Simulation summary

With HSE06 (partly with r2SCAN force constants) + T-matrix and Boltzmann transport, we obtain for Bi_C in 3C-carborundum [F-43m] (q = +1, without phonon-carrier scattering) (remark: the same calculation in r2SCAN missed its lab check on dopants that give free carriers; the defect's scattering is probably a little low) a kL (300 K, defect conc. 1e17 cm⁻³) of 536 W/mK, a κL at 300 K with 1 × 10¹⁸ defects/cm³ of 505 W/mK, a lattice thermal conductivity at 300 K for a defect concentration of 1 × 10¹⁹ cm⁻³ of 378 W/mK and a lattice thermal conductivity at 300 K for a defect concentration of 1 × 10²⁰ cm⁻³ of 152 W/mK.